Compound; Method; Remark; Band offset VBM(WSeS) − VBM(TiNBr) [eV]
bilayer with TiNBr on top of WSeS; r²SCAN+rVV10 with HSE06 band edges; this method failed a lab check: barrier for holes; 1.04